{"formula": "Ni₃CoPd₂Fe₂Mn₄", "sg": "No. 107", "xc": "LDA", "total magnetic moment per atom [μ_B/atom]": 2.0}
{"formula": "Sn₃N₄", "sg": "No. 62", "xc": "MACE-MPA-0 (machine-learned potential)", "atomic volume [Å^3/atom]": 13}
{"formula": "FeCoAs", "sg": "No. 216", "xc": "r2SCAN", "remark": "doubtful: the cell is unstable against strain in DFT", "stiffness matrix element C11 [GPa]": 79.48, "stiffness matrix element C12 [GPa]": 165.2, "stiffness matrix element C44 [GPa]": -14.60}
{"formula": "SnCd₄O₅", "sg": "No. 79", "xc": "PBEsol", "calculated energy gap [eV]": 0.8}
{"formula": "C₈H₁₂S₄", "sg": "No. 2", "xc": "HSE06+D3", "remark": "doubtful", "me* [m_e]": 2.45}
{"formula": "Ce₂GeCl₂", "sg": "No. 164", "case": "P = 4 GPa", "xc": "rev-vdW-DF2", "total magnetic moment per atom [μ_B/atom]": 0.4}
{"formula": "LaNaK₂F₆", "sg": "No. 127", "xc": "HSE06", "atomic volume [Å^3/atom]": 19}
{"formula": "Cu2AsCl", "sg": "P3m1", "case": "at 1.5 GPa", "xc": "PBEsol", "calculated energy gap [eV]": 0.0}